{"compound": "TiO2 with a rutile-type crystal structure", "system": "(001) film strained by 25% of its lattice mismatch with SnO2, I212121 phase", "method": "r²SCAN+rVV10", "remark": "not checked against measurements; its symmetry isn't settled", "mean bond length of Ti [Å]": 1.957, "shortest bond of Ti [Å]": 1.911, "effective coordination number of Ti": 5.9, "largest displacement of Ti from its ideal site [Å]": 0.06, "largest displacement of O from its ideal site [Å]": 0.00}
{"compound": "α-PbO2-type TiO2 with 1 Ga for Ti and 1 P for Ti in 8 formula units", "system": "lowest arrangement found, stress-free, space group P1", "method": "r²SCAN+rVV10", "remark": "not checked against measurements; the α-PbO2-type cell is partly reconstructed; the α-PbO2-type cell's phonons weren't tested", "mean bond length of Ti [Å]": 1.903, "effective coordination number of Ti": 4.8, "mean bond length of P [Å]": 1.544, "effective coordination number of P": 3.9, "mean bond length of Ga [Å]": 1.980, "effective coordination number of Ga": 5.8}
{"compound": "rutile TiO2 supercell (8 formula units) with 1 Si substituting for Ti", "system": "(001)-oriented film under -2% biaxial strain, space group C2/m", "method": "r²SCAN+rVV10", "remark": "not checked against measurements", "mean bond length of Ti [Å]": 1.935, "shortest bond of Ti [Å]": 1.869, "effective coordination number of Ti": 5.9, "largest displacement of Ti from its ideal site [Å]": 0.15, "mean bond length of Si [Å]": 1.799, "shortest bond of Si [Å]": 1.781}
{"compound": "α-PbO2-type TiO2 with 1 Ga and 1 Ta both substituting for Ti per 8 formula units", "system": "space group P1, fully optimized lattice, most stable atomic arrangement found", "method": "r²SCAN+rVV10", "remark": "not checked against measurements; the α-PbO2-type cell's phonons weren't tested", "mean bond length of Ti [Å]": 1.940, "effective coordination number of Ti": 5.5, "mean bond length of Ta [Å]": 1.972, "effective coordination number of Ta": 5.8, "mean bond length of Ga [Å]": 1.977, "effective coordination number of Ga": 5.8}
{"compound": "gallium-doped TiO2 anatase with interstitial lithium (1 Ga in place of Ti and 1 Li_int in 8 formula units)", "system": "space group P222, fully optimized lattice, most stable atomic arrangement found", "method": "r²SCAN+rVV10", "remark": "not checked against measurements", "mean bond length of Ti [Å]": 1.950, "shortest bond of Ti [Å]": 1.925, "effective coordination number of Ti": 6, "largest displacement of Ti from its ideal site [Å]": 0.03, "mean bond length of Ga [Å]": 1.968, "shortest bond of Ga [Å]": 1.954}
{"compound": "TiO2 with a rutile-type crystal structure", "system": "(110) film strained 25% of the way to the lattice of WO2, space group Imma", "method": "r²SCAN+rVV10", "remark": "not checked against measurements", "mean bond length of Ti [Å]": 1.949, "shortest bond of Ti [Å]": 1.881, "effective coordination number of Ti": 5.9, "largest displacement of Ti from its ideal site [Å]": 0.11, "largest displacement of O from its ideal site [Å]": 0.01}
{"compound": "rutile TiO2 with 1 In for Ti and 1 interstitial H in 8 formula units", "system": "lowest arrangement found, stress-free, space group P1", "method": "r²SCAN+rVV10", "remark": "not checked against measurements", "mean bond length of Ti [Å]": 1.945, "shortest bond of Ti [Å]": 1.831, "effective coordination number of Ti": 5.6, "largest displacement of Ti from its ideal site [Å]": 0.22, "mean bond length of In [Å]": 2.128, "shortest bond of In [Å]": 2.097}
{"compound": "rutile TiO2 with 2 W for Ti and 1 Ti vacancy in 8 formula units", "system": "lowest arrangement found, stress-free, space group C2/m", "method": "r²SCAN+rVV10", "remark": "not checked against measurements; its symmetry isn't settled", "mean bond length of Ti [Å]": 1.938, "shortest bond of Ti [Å]": 1.768, "effective coordination number of Ti": 5.5, "largest displacement of Ti from its ideal site [Å]": 0.18, "mean bond length of W [Å]": 1.883, "shortest bond of W [Å]": 1.794}
{"compound": "rutile TiO2 with 1 In_Ti and 1 Li_i per 8-f.u. cell", "system": "space group P1, fully optimized lattice, most stable atomic arrangement found", "method": "r²SCAN+rVV10", "remark": "not checked against measurements", "mean bond length of Ti [Å]": 1.942, "shortest bond of Ti [Å]": 1.803, "effective coordination number of Ti": 5.5, "largest displacement of Ti from its ideal site [Å]": 0.30, "mean bond length of In [Å]": 2.136, "shortest bond of In [Å]": 2.113}
{"compound": "anatase cell of 12 TiO2 units in which aluminum replaces 2 of the titanium atoms and 1 oxygen atom is missing", "system": "most stable of the configurations tested, unstressed C2/m structure", "method": "r²SCAN+rVV10", "remark": "not checked against measurements", "mean bond length of Ti [Å]": 1.930, "effective coordination number of Ti": 5.7, "mean bond length of Al [Å]": 1.838, "effective coordination number of Al": 4.9}
{"compound": "α-PbO2 phase of TiO2 with 2 dysprosium in place of titanium and 1 oxygen vacancy per 12 formula units", "system": "space group P1, fully optimized lattice, most stable atomic arrangement found", "method": "r²SCAN+rVV10", "remark": "not checked against measurements; the α-PbO2-type cell is partly reconstructed; the α-PbO2-type cell's phonons weren't tested", "mean bond length of Ti [Å]": 1.919, "effective coordination number of Ti": 5.1, "mean bond length of Dy [Å]": 2.264, "effective coordination number of Dy": 6.3}
{"compound": "W/N co-substituted TiO2 (α-PbO2 type, 8 f.u., 1 W replacing Ti and 2 N replacing O)", "system": "space group C2, fully optimized lattice, most stable atomic arrangement found", "method": "r²SCAN+rVV10", "remark": "not checked against measurements; the α-PbO2-type cell's phonons weren't tested", "mean bond length of Ti [Å]": 1.950, "effective coordination number of Ti": 5.5, "mean bond length of W [Å]": 1.911, "effective coordination number of W": 5}